Simulation summary

We ran LDA on Hf3Al2B4 [R32] (-0.8% uniaxial strain along [1-100]) and found that its density of states within about 0.2 eV of the Fermi level is 0.126 states/eV per atom, its energy relative to the unstrained cell is 0.727 meV/atom and its uniaxial stress, positive in tension is -2.437 GPa.
When CaZnGe (calcium zinc germanide) [#186] (0.5 GPa) is calculated with r2SCAN (remark: doubtful: it relaxed to a cell whose proportions differ from the given one's by over 8%), the density of states within about 0.2 eV of the Fermi level is 0.189 states/eV per atom.